formula, symmetry, system, theory, remark, result
C in place of Hf at the 180° domain wall on (010) in polar orthorhombic (Pca21) Hf0.5Zr0.5O2, -, "with the tetragonal pattern reversed and the polar layers in register, which is locally Pbca, cations ordered in planes that alternate along c, charge 0, defect at (0, 0, 0) of the non-polar parent's cell, one defect per 53 Å² of wall, wall moving with oxygen crossing the cation plane", LDA on r2SCAN+rVV10 geometries, not checked against measurements, barrier for the wall to step through the defect (easier direction) 2.921 eV; barrier for the wall to step through the defect (harder direction) 2.945 eV; highest overall climb for the wall to pass the defect (easier direction) 2.984 eV; highest overall climb for the wall to pass the defect (harder direction) 2.990 eV; barrier for the same area of wall without the defect 0.766 eV
adsorbate-free Ir (111) facet, -, "surface Ir atom (bonded to 9 Ir, and to C and B of the adsorbate; 0.2 Å above the adsorbate-free surface's top heavy atom) beside reacted BMe3 (split into C2H6B (on Ir) and CH3 (on Ir)), surface coverage 0.98 nm⁻²", r2SCAN+rVV10, other products may be lower, shortest bond length Ir-Ir 2.69 Å; longest bond length Ir-Ir 2.84 Å; bond length Ir-C (to the adsorbate) 2.12 Å; bond length Ir-B (to the adsorbate) 2.28 Å
PH3* on Co/Si-terminated CoSi(100), -, -, RPBE//rev-vdW-DF2, the same calculation in rev-vdW-DF2 missed its lab check on binding energies, harmonic free energy of adsorption at 10 Pa (200 °C) 0.06 eV; harmonic free energy of adsorption at 10 Pa (300 °C) 0.29 eV; harmonic free energy of adsorption at 10 Pa (400 °C) 0.52 eV
reaction H2O* + O* → 2 OH* on Al-terminated γ-TiAl(110), -, -, rev-vdW-DF2, not checked against measurements, reaction energy (each species adsorbed separately) 0.07 eV
disilicon dinitride oxide (Si2N2O), Cmc21, "hydrogen interstitial complexed with a nitrogen-site vacancy, -1 charge state, S = 1/2, symmetry close to C1", PBEsol on HSE06 geometries, this charge is never the stable one, net spin on all the H atoms 0.12 electrons; net spin on all the N atoms 0.20 electrons; net spin on all the O atoms 0.06 electrons; net spin on all the Si atoms 0.61 electrons
"bare, unpassivated (100) TiN", -, "C atom (bonded to H, 2 C and Ru; one of 4 alike) of intact adsorbed tricarbonyl(1,3-cyclohexadiene)ruthenium, surface coverage 0.86 nm⁻²", r2SCAN ΔSCF on r2SCAN+rVV10 geometries, "not checked against measurements; the hole is probably overscreened in this small cell; a charge-transfer final state, so the main line may lie higher", "core-level C 1s binding-energy shift (relative to C bonded to H, 2 C and Ru in gaseous Ru(chd)(CO)3, 1.43, 1.51 and 2.22 Å from its heavy neighbours, after adding the adsorbate-free surface's work function) -2.70 eV; final-state (screening) part of the C 1s shift (relative to C bonded to H, 2 C and Ru in gaseous Ru(chd)(CO)3, 1.43, 1.51 and 2.22 Å from its heavy neighbours, after adding the adsorbate-free surface's work function) -1.97 eV"
HfZrO4, Pc, "vacancy of O next to a vacancy of Zr, an ordered alloy, in its lowest form at each charge", DD-r2SCAN, the supercell may bias an open shell's anisotropy; not checked against measurements, "slope of the formation energy with tensile biaxial strain in the (001) plane (charge -3, Fermi level at the valence band top) -42 meV/%; slope of the formation energy with tensile strain under uniaxial stress along [100] (charge -3, Fermi level at the valence band top) 52 meV/%"
cyclo[C(CH2CH2)CH(O)CHCHCHCH]* → cyclo[C(CHCH2)CH(O)CHCHCHCH]* + H* on Ru(10-15), -, -, RPBE//rev-vdW-DF2, not checked against measurements, reaction energy (each species adsorbed separately) -0.71 eV